Simulation summary

Q: What does HSE06 on r2SCAN+rVV10 geometries give for Si-substituted Pbca Hf0.5Zr0.5O2 (antipolar orthorhombic), Si/(all cations) = 6.25% (clamped to the polar phase's (111) plane at +2% biaxial strain, in its own lowest orientation, one quasi-random Hf15Zr15Si2O64 cell) (remark: not checked against measurements)?
A: The ΔE relative to the m-phase film is 50.0 meV per formula unit.